Simulation summary

Task: estimate the DFT-HSE06 result for ordered Ga0.25Al0.75N [No. 1] (Cm configuration, 42% heteroatomic pairs) (remark: doubtful: it includes the strain energy of another functional's geometry).
Answer: ΔE relative to the Pm configuration 0.611 meV per atom